Compound	System	Method	Remark	Result
hydroxylated monoclinic ZrO2(-111), with 4.5 bridging OH per nm²	reaction O-Ti(NMe2)3* + H2O → O-Ti(NMe2)2(OH)* + HNMe2 (co-reactant's ligand exchange; following O-H* + Ti(NMe2)4 → O-Ti(NMe2)3* + HNMe2; the grafted Ti is bonded to two O of the surface), 1.33 nm² cell	transition-state theory on rev-vdW-DF2//r2SCAN+rVV10	r2SCAN+rVV10 missed its lab check on barriers; a higher saddle may lie on the way; a lower path may exist; the barrier may be largely the molecule's release from another site	lg(k/s⁻¹) for passage over the barrier from the adsorbed state at 400 °C 3.0
isolated Co adatom on Mg(0001)	-	RPBE	the same calculation in r2SCAN+rVV10 missed its lab check on metal adatoms	E_ads (vs. isolated atom, negative = bound) -2.143 eV
amorphous In-Zn mixed oxide with a molar In-to-Zn ratio of 2:1	O atom (bonded to 2 In and 2 Zn at 2.02 to 2.20 Å), defect-free, quenched sample 3	r2SCAN	such values missed their lab check; a learned potential made the glass	¹⁷O NMR quadrupolar coupling parameter C_Q -3.01 MHz; electric field gradient asymmetry parameter 0.13
OH-terminated m-HfO2(-111) (terminal OH: 2.3 nm⁻², bridging OH: 2.3 nm⁻²)	F atom (bonded to Ta, and to Hf of the surface; F-Ta 2.19 Å, F-surface Hf 2.10 Å) of intact adsorbed TaF5, coverage 0.76 per nm²	r2SCAN ΔSCF on r2SCAN+rVV10 geometries	its lab check passed, but had no case like this; partly dissociated, with a bond stretched by over 18%; a bond of the surface opens	F 1s BE (vs. E_vac of the adsorbate-free surface, one-point calibration to experiment) 690.09 eV
reaction CoCp(CO)2* → Co(cyclo[CCHCHCHCH])(CO)2* + H* on Si-terminated CoSi2(111) precovered with 3.4 (Cp) per nm²	1.49 nm² cell	optB88-vdW//rev-vdW-DF2	the same calculation in rev-vdW-DF2 missed its lab check on clean surfaces' barriers; the barrier may be far too high, as the path may not begin at the reactant's lowest pose; the surface itself rearranges; the layer rearranges into a higher form than its reference, and a lower one may exist; the search may have missed a lower arrangement of the layer; it binds differently on the clean surface	transition-state energy relative to that on the clean surface, both referenced to the gas phase 1.55 eV
gas-phase oxidative addition of Si2H6 to Mo(CH2CHCHCH2)2 to form Mo(CH2CHCHCH2)2(SiH3)2	-	r2SCAN-D4//ωB97X-D3(BJ)	the same calculation in ωB97M-V missed its lab check on activation energies	activation enthalpy at 298 K relative to the separated reactants on the triplet surface 18.4 kJ mol⁻¹
the reaction SiH3CH3* → CH3* + SiH3* on Si-terminated tetragonal MoSi2(112) precovered with 19.4 Mo per nm²	1.24 nm² cell	RPBE//rev-vdW-DF2	the clean surface was searched harder than the layer; it binds differently on the clean surface	transition-state energy relative to that on the clean surface, both referenced to the gas phase -2.43 eV
sinoite (disilicon dinitride oxide)	P_Si–P_Si, charge -1, spin 1/2, about C1 symmetry, nucleus: P with 1 O at 1.62 Å and 1 N at 1.73 Å, part of the defect and with the most spin	DD-PBE0 on HSE06 geometries	this charge is never the stable one	site spin magnetisation (Voronoi-cell integration) 0.690 electrons